Calculated properties

Compound	System	Theory	Remark	Result
WCl5 adsorbed on Si-terminated tetragonal WSi2(112)	-	rev-vdW-DF2	-	smallest bond length between W of the adsorbate and Si of the surface 2.46 Å; d_min(W_ads-W_surf) 3.22 Å; smallest bond length between Cl of the adsorbate and Si of the surface 2.19 Å; max. W-Cl bond length (adsorbate) 2.67 Å
WCl6 adsorbed on bare NiSi(010), in the setting Pnma, whose b is the shortest axis	coverage 0.89 per nm², intact	rev-vdW-DF2	may include a relaxation of the slab itself; the thin slab distorts; the surface is metastable, as it has a lower form; at best metastable, as a reacted form is lower in r2SCAN+rVV10	shortest W_ads–Si_surf bond distance 2.48 Å